[r2SCAN] CaRuO4 (space group P-1), (001) surface: specific surface energy = 0.48 J m-2
[DD-RSH-CAM, as a correction to r²SCAN+rVV10] K2HgO2 (space group I4/mmm), (110) facet: DD-RSH-CAM ionization potential = 6.35 eV, DD-RSH-CAM electron affinity = 1.03 eV